First-principles data

At the GGA-PBEsol level, HfO2 in the antipolar orthorhombic Pbca structure with a non-compensated O vacancy content of 3.12% (per O site) (epitaxially constrained to the polar phase's +2% biaxially strained (001) plane, in its own most stable orientation, Hf32O62 cell) (remark: not checked against measurements) shows a theoretical E_gap (counting any defect levels) of 1.3 eV.
According to HSE06 on r2SCAN+rVV10 geometries, lithium-substituted bulk Zn0.67Mg0.33O in the graphite-like hexagonal phase (sheets held planar, 4.17% of cations substituted, compensated by removing 2.08% of the oxygen) (cell and ions relaxed to zero stress, single Zn30Mg16Li2O47 SQS cell) (remark: this method missed its lab check) has a theoretical E_gap (counting any defect levels) of 2.9 eV.
According to r2SCAN+rVV10, perovskite KTaO3 with 2 Ta replaced by Nb in a supercell of 8 formula units (Cm (No. 8), one SQS, σij = 0) (remark: not checked against measurements) has a theoretical E_gap of 2.5 eV.
According to DFT-LDA, layered hexagonal AlN co-doped with 8.33 cat% Zn and 8.33 cat% Zr, held flat (εxx = εyy = 0% referred to the wurtzite phase's (0001) plane, one SQS realization, Al40Zn4Zr4N48) (remark: the same calculation in HSE06 missed its lab check) has a theoretical E_gap (counting any defect levels) of 1.8 eV.
At the GGA-PBEsol level, rock salt-type GaN:Li,Ta (8.33% Li, 8.33% Ta, relative to all cations) (cell and ions relaxed to zero stress, single Ga40Li4Ta4N48 SQS cell) (remark: the same calculation in HSE06 missed its lab check) shows a theoretical E_gap (counting any defect levels) of 1.5 eV.
At the GGA-PBEsol level, rutile TiO2 with 1 Lu for Ti and 1 Ta for Ti in 16 formula units (lowest arrangement found, stress-free, space group Cm) (remark: not checked against measurements; the rutile cell can't hold a distortion that may lower it; 4f levels left out) shows a theoretical E_gap of 1.9 eV.
At the HSE06 on r2SCAN+rVV10 geometries level, HfO2:(Sr,Mo) in the polar Pca2₁ phase, on 6.25% and 6.25% of cation sites respectively (zero pressure, single Hf28Sr2Mo2O64 SQS realization, lowest switching path found with all atoms free to move independently, 32 f.u.) (remark: the saddle is unconfirmed) shows a theoretical E_gap (at the transition state) of 3.4 eV.
According to HSE06 hybrid DFT, Fe-doped wurtzite AlN with Fe on 25% of cation sites (cell and ions relaxed to zero stress, single Al36Fe12N48 SQS cell) (remark: this method missed its lab check; an electronic state is unsure) has a theoretical E_gap (counting any defect levels) of 2.0 eV.
At the HSE06 on r2SCAN+rVV10 geometries level, single-layer HfSe2 stacked on polar single-layer Al2Se3 with the α-In2Se3 structure (1×1/1×1 stacking, polar layer strained to match, polarization pointing toward HfSe2 on its tetrahedral side) (remark: not checked against measurements) shows a theoretical E_gap of 0.4 eV.
According to HSE06 on r2SCAN+rVV10 geometries, Hf0.5Zr0.5O2:Sc (Pca2₁, 12.5% cation-site substitution, 3.12% of O sites vacant for charge balance) (0% biaxially strained (111) film, disorder represented by a single Hf14Zr14Sc4O62 SQS, concerted polarization flip along the tetragonal pathway) has a theoretical E_gap (at the transition state) of 5.5 eV.
At the DFT-LDA level, rock salt AlN with Ga on 4.17% of the cation sites and Lu on 4.17% of the cation sites (stress-free, one quasi-random Al44Ga2Lu2N48 cell) (remark: the same calculation in HSE06 missed its lab check) shows a theoretical E_gap (counting any defect levels) of 3.8 eV.
According to HSE06 on r2SCAN+rVV10 geometries, Ca-doped wurtzite ZnO with Ca on 16.7% of cation sites (zero stress, single Zn40Ca8O48 SQS, homogeneous polarization switching via the nonpolar h-BN-like phase) has a theoretical E_gap (at the transition state) of 3.0 eV.
According to r2SCAN meta-GGA, HfO2:Sc (Pca2₁, 6.25% cation-site substitution, 1.56% of O sites vacant for charge balance) (in-plane cell vectors of the polar phase's (111) plane scaled by +3% biaxial strain, own orientation of lowest energy, one special quasi-random Hf30Sc2O63 cell) (remark: not checked against measurements) has a theoretical E_gap (counting any defect levels) of 4.2 eV.
At the HSE06 on r2SCAN+rVV10 geometries level, Sr-Zr co-doped wurtzite AlN with 8.33% Sr and 8.33% Zr on the cation sites (zero pressure, single Al40Sr4Zr4N48 SQS realization, lowest switching path found with all atoms free to move independently, 48 f.u.) shows a theoretical E_gap (at the transition state) of 3.1 eV.
According to HSE06 on r2SCAN+rVV10 geometries, polar orthorhombic (Pca21) Hf0.5Zr0.5O2 with Ti on 12.5% of the cation sites ((111) film at +2% biaxial strain, one quasi-random Hf14Zr14Ti4O64 cell) (remark: not checked against measurements) has a theoretical E_gap (counting any defect levels) of 4.7 eV.
According to HSE06 on r2SCAN+rVV10 geometries, polar orthorhombic HfO2 (No. 29) with 3.12% of the anions replaced by N and 1.56% of the O sites vacant to balance charge (Hf32O61N2 supercell of a (001) film at -2% biaxial strain, uniform switching path through the tetragonal structure) has a theoretical E_gap (at the transition state) of 5.1 eV.